DFT results

Q: What does hybrid DFT (HSE06) give for a (10-11)-oriented hexagonal hafnium diboride surface (film 14.9 angstroms in thickness)?
A: The vacuum work function is 4.31 eV.
As measured, HfB2 (P6/mmm) has a work function of 3.83 eV.

Task: estimate the DFT (r2SCAN) result for a neutral In-on-Co antisite defect in cubic InCoSb [F-43m] (24-atom supercell, elemental reference states).
Answer: ΔEf 1.16 eV

Task: estimate the rMS-RPBEl result for a (100)-oriented Bf-titanium monoboride surface (film 4.9 angstroms in thickness).
Answer: density of electronic states g(E) within roughly 0.2 eV on either side of the Fermi level 0.787 states/eV per atom

Q: What does DFT (PBEsol) give for a (100)-oriented tetragonal Y4ScS4 surface [I4/m] (film 8.4 angstroms in thickness)?
A: The surface energy σ is 0.97 J/m2.

Q: What does PET-OMat-S (machine-learned potential) give for cubic Hf3ZrCo4Ni4Zn4 [P-43m]?
A: The Hill shear modulus is 39.13 GPa, the aggregate Young's modulus Y (VRH) is 108.0 GPa, the highest phonon frequency at q = 0 for the cell used in the calculation is 227.8 1/cm, the ZrCoNiZn–HfCoNiZn mixing energy (F-43m endmembers as reference) is 0.305 meV/atom and the polycrystalline Poisson's ratio ν (Hill average) is 0.380.

Task: estimate the hybrid DFT (HSE06) result for monoclinic La4BiAs2Se [P2/m].
Answer: density of electronic states g(E) within roughly 0.4 eV on either side of the Fermi level 0.265 states/eV per atom

Q: What does HISS give for a (110)-oriented tetragonal magnesium acetylide surface [P4_2/mnm] (film 5.5 angstroms in thickness)?
A: The conduction band minimum below the vacuum level is 2.61 eV.

Q: What does DFT (PBEsol) give for orthorhombic LiLa2O3H [Immm]?
A: The heat of formation is -2.63 eV/atom.

Task: estimate the vdW-DF3-opt2 result for tetragonal Ag6Al [I4/mmm] (remark: doubtful: it includes the strain energy of another functional's geometry).
Answer: heat of formation -0.03 eV/atom

Q: What does optPBE-vdW give for a (10-11)-oriented hexagonal BaMg3 surface [P6_3/mmc] (film 8.2 angstroms in thickness) (remark: doubtful: it includes the strain energy of another functional's geometry)?
A: The surface energy σ is 0.47 J/m2.

Q: What does r2SCAN+SOC give for a (11-20)-oriented trigonal tungsten semicarbide surface [P-31m] (film 5.2 angstroms in thickness)?
A: The density of electronic states g(E) within roughly 0.2 eV on either side of the Fermi level is 0.537 states/eV per atom.

Task: estimate the hybrid DFT (HSE06) result for the neutral Y vacancy (next to 3 As, 1 P and 2 Se) in rhombohedral Y8As4PSe3 [R-3m] (32-atom supercell, elemental reference states) (remark: doubtful: it includes the strain energy of another functional's geometry).
Answer: ΔEf 3.44 eV

Q: What does rVV10 give for Bi on the Te site (next to 3 Ti) in trigonal TiPtTe4 [P-3m1] (1/16 substitution) (remark: doubtful)?
A: The density of electronic states g(E) within roughly 0.4 eV on either side of the Fermi level is 0.484 states/eV per atom.

Q: What does hybrid DFT (HSE06) give for a (100)-oriented tetragonal KLi2SbSe4 surface [I-42m] (film 3.5 angstroms in thickness)?
A: The surface energy σ is 0.23 J/m2.

Q: What does r2SCAN+SOC give for a (10-10)-oriented Ti2InN MAX phase surface (film 13.2 angstroms in thickness)?
A: The vacuum work function is 3.65 eV.

Q: What does DFT (PBEsol) give for La3IrNi2Zn3 [P-62m]?
A: The average volume per atom is 19.5 A^3/atom.